Simulation summary

| Compound | Case | Method | Remark | ⁶⁷Zn quadrupole coupling C_Q (eQV_zz/h) [MHz] |
|---|---|---|---|---|
| InGaZnO4 in a low-density amorphous state at 5.24 g/cm³ | Zn atom (bonded to 4 O at 1.93 to 2.10 Å), pristine, quenched model 7 | HSE06 on r2SCAN geometries | such values missed their lab check; a learned potential made the glass | 21.0 |